Simulation summary

Calculations on YAgS2 in #156 with r2SCAN meta-GGA yield a CBM effective mass of 0.93 m_e.

With HLE16, we obtain for SrCaCdTeO6 in Cm a CBM effective mass of 0.50 m_e.

Calculations on LaThN2I in #11 with optB88-vdW yield a CBM effective mass of 0.38 m_e.

Calculations on Hg3Ga3Te2SeI3 in #157 with TASK yield a CBM effective mass of 0.19 m_e.